First-principles data

| Formula | Symmetry | Case | Theory | Remark | Result |
|---|---|---|---|---|---|
| GaN | - | H–Ge complex (Hᵢ–Ge_{Ga}), charge 0, atom: N with 4 Ga at 1.93 to 1.96 Å, 2.4 Å from the defect | HSE06 ΔSCF on r2SCAN geometries | such values missed their lab check | ΔBE(N 1s) vs. defect-free bulk -0.23 eV |
| low-density amorphous InGaZnO₄ (5.24 g/cm³) | - | O atom (bonded to 1 In, 1 Ga and 1 Zn at 1.91 to 2.17 Å), defect-free quenched configuration #1 | r2SCAN | such values missed their lab check; a learned potential made the glass | oxygen-17 quadrupolar coupling C_Q 4.67 MHz; asymmetry ηQ of the quadrupole coupling tensor 0.63 |
| TiN | - | vacancy–Cu complex (V_{Ti}–Cu_{Ti}), in the lowest-energy configuration along its migration path | r2SCAN | a rival form or path lies close; not checked against measurements | relaxation volume ΔV_rel -2.8 Å^3 |
| amorphous InZnO_x (In/Zn = 1/3) | - | In atom (bonded to 6 O at 2.11 to 2.29 Å), defect-free quenched configuration #4 | r2SCAN with semicore states | such values missed their lab check, which had only other elements; a learned potential made the glass | ¹¹⁵In nuclear quadrupole coupling constant (C_Q) 144 MHz |
| bare α-Al₂O₃ (0001) substrate | - | surface Al atom (bonded to 3 O, and to N of the adsorbate; 0.6 Å above the adsorbate-free surface's top heavy atom; one of 2 alike) beside reacted SiMe2(NMe2)2 (split into C4H12NSi (on Al and O) and C2H6N (on Al)), θ = 0.73 nm⁻² | HSE06 ΔSCF on r2SCAN+rVV10 geometries | its lab check passed, but had no case like this; other products may be lower | Al 2p3/2 core-level shift with respect to the substrate line -0.75 eV |
| an isolated pair of neutral Ne and Os atoms | - | lowest electronic state found, spin-unrestricted | scalar-relativistic LDA | unlike r2SCAN's | number of spin-up minus spin-down electrons with the atoms 1.8 Å apart 2 |
| 4H-SiC | P6₃mc, no. 186 | H–C complex (Hᵢ–C_{Si}), 4H polytype, charge -1, on the Si site with 4 C at 1.88 to 1.89 Å, atom: Si with 4 C at 1.78 to 1.92 Å, 2.6 Å from the defect | r2SCAN | - | QTAIM atomic charge of Si in the ground state 2.75 e; defect-induced change in the Bader charge on silicon 0.02 e |
| bare Mo(110) | - | reaction PhSH → S* + C6H5* + H* (in which further bonds part too; PhSH = benzenethiol), 1.12 nm² cell | RPBE//r2SCAN+rVV10 | not checked against measurements; other bonds change too | ΔE, separated reactants → adsorbed products -3.94 eV |
| CH3CHCHC adsorbed on Si-terminated tetragonal WSi2(112) | - | - | r2SCAN+rVV10//rev-vdW-DF2 | the same calculation in rev-vdW-DF2 missed its lab check | formation energy ΔEf with respect to gaseous CH₄ and H₂ 3.38 eV |
| LuSi | Cmcm, no. 63 | interstitial O (Oᵢ) | r2SCAN | - | relaxation volume in a 192-site supercell 7.3 Å^3; shortest defect–Lu distance 2.20 Å; Q_Bader(O), defect atom -1.40 e |
| a-SiO₂ (4.1 OH/nm²) | - | reaction O-H* + SiH(NMe2)3 → O-SiH(NMe2)2* + HNMe2 (SiH(NMe2)3 = tris(dimethylamino)silane) at a full inhibitor layer of (dimethylamino)trimethylsilane (bound by SiMe3(NMe2) + H* → SiC3H9* + C2H7N; 2.8 per nm²), 1.45 nm² of surface per supercell | r2SCAN+rVV10 | not checked against measurements; one patch of a glass that a learned potential made; the slab has a lower form | E(separated products) − E(separated reactants) 0.31 eV |
| bcc Mo(110) / 1 atomic plane of rock-salt TiN(001) / bcc Mo(110) junction | - | bottom layer first, near-coincidence cell with 7, 5 and 7 surface unit cells, strain no more than 2.6%, twist angles between neighbouring crystals' close-packed directions θ1 = 9°, θ2 = 9° | r2SCAN | an idealized interface; a layer is distorted or partly rebuilt | interface spacing between the bottom Mo and TiN 2.38 Å; minimum Mo-N distance at the interface between the lower Mo and the TiN 2.08 Å; minimum Mo-Ti distance at the interface between the lower Mo and the TiN 2.64 Å |
| amorphous In-Ga-Zn-O (In:Ga:Zn = 3:2:1) | - | In atom (with a share of the trapped electrons; neighbours O at 2.10, 2.16, 2.22 and 2.31 Å; nearest metal In at 2.82 Å; 5.3 Å from the defect) at interstitial H (charge -1; as a hydroxyl; nearest metals In at 2.6 Å, In at 2.7 Å, In at 2.9 Å, In at 2.9 Å and Ga at 3.2 Å) | LAK on r2SCAN geometries | such values missed their lab check, which had only other elements; a learned potential made the glass; it may ionize in a larger cell; metals trap two of the electrons, and in HSE06 such forms are almost never as stable as charge +1 | ¹¹⁵In nuclear quadrupole coupling constant (C_Q) 383 MHz; asymmetry ηQ of the quadrupole coupling tensor 0.64 |
| iodine replacing one titanium atom 4.5 Å below the silicon-terminated (021) face of C49-TiSi₂ | - | axes a < c < b, I relaxes off the site | RPBE on rescaled rev-vdW-DF2 geometries | the same calculation in rev-vdW-DF2 missed its lab check on pure metals; the real surface would probably be partly covered by its own adatoms; a host atom moved far off its site; metastable, as a structure with a displaced host atom lies over 1 eV lower | substitutional formation energy E_f (μ_I from gaseous HI minus 1/2 H₂, μ_Ti from bulk solid Ti) 6.80 eV |
| Langmuir–Hinshelwood step cyclo[C(CHCH₃)CHCHCHCH](a) + O(a) → cyclo[C(CHCH₂)CHCHCHCH](a) + OH(a) over Ir(111) | - | - | harmonic transition-state theory on r2SCAN+rVV10//rev-vdW-DF2 | the same calculation in rev-vdW-DF2 missed its lab check on barriers; a lower path, on which other bonds change too, may exist | log10(kf/s⁻¹) at 200 °C, per site at unit coverages -3.6; log10(kf/s⁻¹) at 300 °C, per site at unit coverages -0.6; log10(kf/s⁻¹) at 400 °C, per site at unit coverages 1.5; log10 of the backward rate constant in site⁻¹ s⁻¹ at 300 °C and unit coverages 0.7 |
| (110) face of silicon capped with hydrogen atoms | - | reaction PH3(g) + H* → PH2* + H2(g) (exchange with a surface group; the two bonds swap partners) at a surface Si atom, slab model with a 1.25 nm² lateral cell | rev-vdW-DF2//r2SCAN+rVV10 | not checked against measurements | adsorption energy before reaction (negative if bound) -0.15 eV; E(separated products) − E(separated reactants) -0.19 eV; ΔE_rxn from the separated reactants to the adsorbed products, prior to desorption -0.23 eV; desorption energy of the gas-phase product 0.04 eV |
| amorphous Si3N4 with 4.3 NH2 and 4.3 NH per nm² | - | reaction N-H* + SiPh(OMe)3 → N-SiPh(OMe)2* + MeOH (SiPh(OMe)3 = trimethoxy(phenyl)silane), 1.16 nm² cell, gas at 10 Pa | transition-state theory on HSE06-D3(BJ)//r2SCAN+rVV10 | r2SCAN+rVV10 missed its lab check on sticking probabilities; its edge-sharing tetrahedra may be unusually reactive; one patch of a glass that a learned potential made; the adsorbed and transition states count from slightly different forms of the surface; the slab has a lower form | Arrhenius activation energy referenced to the adsorbed state at 250 °C 1.20 eV; log10 of the forward rate constant from the adsorbed state (s⁻¹) at 250 °C -0.7 |
| H adsorbed on a freestanding phosphorene monolayer | - | - | HSE06 | such sites, shapes and spins missed their lab check | height of hydrogen above the surface atomic plane of the 2D layer (charge state 0) 1.63 Å; Bader charge on H (q = 0) -0.45 e; total spin magnetisation (q = -1) 0.0 Bohr magnetons; d(H–P) to the nearest neighbour at q = -1 1.45 Å; height of hydrogen above the surface atomic plane of the 2D layer (charge state -1) 1.81 Å; Bader charge on H (q = -1) -0.47 e |
| cyclo-CH₂CH₂CH₂CH₂CH₂/Al₃Sc(111) (Al/Sc termination) | - | - | detailed balance with unit sticking on optB88-vdW//rev-vdW-DF2 | the same calculation in rev-vdW-DF2 missed its lab check on binding energies | base-10 logarithm of the desorption rate constant in s⁻¹ at 200 °C 11.1; base-10 logarithm of the desorption rate constant in s⁻¹ at 300 °C 11.9; base-10 logarithm of the desorption rate constant in s⁻¹ at 400 °C 12.5 |
| In₂O₃ in the amorphous state | - | O atom (bonded to 4 In; 2.66 Å from the defect) at an O vacancy (charge 0; the missing O was bonded to 4 In; nearest metals In at 1.6 Å, In at 2.1 Å, In at 2.1 Å and In at 2.7 Å) | r2SCAN | such values missed their lab check; a learned potential made the glass; it may ionize in a larger cell | oxygen-17 quadrupolar coupling C_Q 1.64 MHz; asymmetry ηQ of the quadrupole coupling tensor 0.33 |
| gaseous Co(SiH3)(CO)2 | - | name: dicarbonyl(silyl)cobalt | ωB97M-V//ωB97X-D3(BJ) | not checked against measurements; a ground state's spin is unsure; spin-contaminated | VIE 8.17 eV; E(neutral) − E(anion) with both at the neutral equilibrium geometry 1.14 eV |
| hydrogen interstitial close to the amorphous HfO₂/amorphous SiO₂ interface | - | d = 2.3 Å from interface 2 into a-SiO₂, bonding: 1 O (q = +1), 1 Si (q = -1) | HSE06 | one site in one model | net spin polarization N↑ − N↓ in charge state -1 0.00 Bohr magnetons; nearest-neighbor distance of the H atom, to Si, charge state -1 1.455 Å; intrinsic atomic orbital charge, H atom, q = -1 -0.18 e |
| tetragonal P42/nmc ZrO₂ with Sr substituting 6.25% of the cation sites and charge-compensating vacancies on 3.12% of the O sites | - | +2% biaxial strain relative to the polar phase's (111) plane, lowest-energy orientation for this phase, one Zr₃₀Sr₂O₆₂ SQS cell | HSE06 on r2SCAN+rVV10 geometries | not checked against measurements; the tetragonal cell is distorted, and is tetragonal only on average | calculated bandgap (counting any defect levels) 5.5 eV |
| an isolated pair of neutral Be and P atoms | - | lowest electronic state found, head-on collision, by centre-of-mass energy | scalar-relativistic CCSD(T) | not checked against measurements | minimum internuclear distance at a collision energy of 1 eV 1.535 Å; minimum internuclear distance at a collision energy of 3 eV 1.424 Å; minimum internuclear distance at a collision energy of 10 eV 1.202 Å; minimum internuclear distance at a collision energy of 30 eV 0.925 Å; minimum internuclear distance at a collision energy of 100 eV 0.628 Å; minimum internuclear distance at a collision energy of 300 eV 0.4293 Å |
| Pca2_1 HfO₂ (001) slab in vacuum (6 cation layers) | - | polar axis c, 1×2 cell, with 2 × (OH⁻ added on the positive face and H⁺ added on the negative face), doped with 1 N for O and 1 F for O per 52 Å² cell, dopants in the outermost cation layer at the polarization's positive face | r2SCAN+rVV10 | not checked against measurements; includes a lasting rearrangement of the host; sensitive to the arrangement of H | Δ[E_vac(+P face) − E_vac(−P face)] on doping -0.25 eV |
| MgO | - | Er atom occupying a Mg lattice site (Er_{Mg}), q = +1, no scattering by free electrons or holes | PBEsol (partly with r2SCAN force constants) + T-matrix and Boltzmann transport | the same calculation in r2SCAN missed its lab check on dopants that give free carriers; the defect's scattering is probably a little low | defect concentration nd that lowers κL by 10% at 300 K 1.7e+19 per cm³; defect concentration nd that lowers κL by 50% at 300 K 2.5e+20 per cm³ |
| clean copper (111) versus OH-terminated amorphous Al₂O₃ (7.2 OH/nm²) | - | initial uptake of isopropoxodimethylaluminium with no inhibitor, precursor partial pressure 10 Pa | transition-state theory on rev-vdW-DF2//r2SCAN+rVV10 (no better than guessing on published processes) | this method missed its lab check on sticking probabilities; first steps on ideal surfaces, not a film's selectivity; one patch of a glass that a learned potential made; the slab has a lower form; this approach missed its lab check on selectivity; uptake on Al2O3 may be too high; uptake on Cu(111) may be too high | lg of the substrate-to-substrate uptake rate ratio, Cu(111) divided by Al₂O₃, T = 150 °C -0.4 |
| amorphous InGaO_x (In/Ga = 1/1) | - | hydroxyl's O at interstitial H (charge +1) | r2SCAN with a full core hole | such values missed their lab check; a learned potential made the glass; some sites include a lasting rearrangement of the glass | shift of the O K-edge absorption threshold with respect to the same atom in the absence of the defect, maximum across 16 sites 2.60 eV; SD (1σ) of the shift in O K-edge XANES onset energy over 16 sites 0.39 eV; shift of the onset of the O K-edge absorption (relative to the same atom without the defect, mean over the 3 sites where it's bonded to 2 In) 2.01 eV; E_onset(defect) − E_onset(defect-free) for the O K edge of the same atom, averaged over the 5 sites bound to 2 In and 1 Ga 2.05 eV; shift of the onset of the O K-edge absorption (relative to the same atom without the defect, mean over the 3 sites where it's bonded to 3 In) 2.08 eV; E_onset(defect) − E_onset(defect-free) for the O K edge of the same atom, averaged over the 4 sites bound to 1 In and 1 Ga 1.58 eV |
| AlN in the amorphous state | - | one Kr atom, passing through the bottleneck of one cell (ring of 5 Al and 5 N), centred 1.48 Å from the nearest atom of the undeformed glass, tightest contact Kr to Al at 2.50 Å | r2SCAN+rVV10 | not checked against measurements; a learned potential made the glass; bonds of the glass change; a lower path may be missing | permeation activation energy EP (maximum along the most favorable pathway through the glass, measured from the free gas) 8.58 eV; overall diffusion barrier along the optimal minimum-energy path (MEP) through the glass, referenced to the lowest-energy site 6.09 eV; zero-point energy correction to the permeation barrier 0.03 eV |
| gas-phase dissociation InMe2(acac)⁻ → InMe(acac)⁻ + CH3 | - | acac: acetylacetonato | ωB97M-V//ωB97X-D3(BJ) | not checked against measurements | energy of dissociation at 0 K 1.48 eV |
| isolated neutral Ne–Kr diatomic system | - | lowest-energy state found, zero impact parameter, as a function of c.m. collision energy | scalar-relativistic PBE0 | the same calculation in r2SCAN missed its lab check on noble gases' repulsion below 80 eV | minimum internuclear distance at a collision energy of 1 eV 2.207 Å; minimum internuclear distance at a collision energy of 3 eV 1.910 Å; minimum internuclear distance at a collision energy of 10 eV 1.564 Å; minimum internuclear distance at a collision energy of 30 eV 1.216 Å; minimum internuclear distance at a collision energy of 100 eV 0.897 Å; minimum internuclear distance at a collision energy of 300 eV 0.676 Å |
| bare (111) face of platinum | - | MoCl5 adsorbed on a full inhibitor layer of trimethoxy(propyl)silane (bound by Si(nPr)(OMe)3 → SiC6H15O3* + ½ H2; 1.8 per nm²), less one molecule per cell,, 1.67 nm² of surface per supercell | transition-state theory on rev-vdW-DF2//r2SCAN+rVV10 | not checked against measurements; its electronic state is in doubt; with estimated vibrations | Arrhenius desorption activation energy of the intact molecule at 400 °C 2.92 eV; log10[k_des,mol (s⁻¹)] at 250 °C -10.0; log10[k_des,mol (s⁻¹)] at 400 °C -3.7; log10[k_des,mol (s⁻¹)] at 550 °C 0.3 |